Simulation summary

PBE0-D3(BJ) run on the gas-phase reaction InF3(SMe2) → InF3 + Me2S finished: In-S bond length to the leaving ligand in the reactant = 2.594 Å, total Wiberg-Mayer bond order to the leaving ligand = 0.50, reciprocal of the compliance constant of the bond that breaks = 86 N/m, Bader fragment charge of the leaving ligand before dissociation = 0.23 e, electronic bond dissociation energy without fragment relaxation = 153 kJ/mol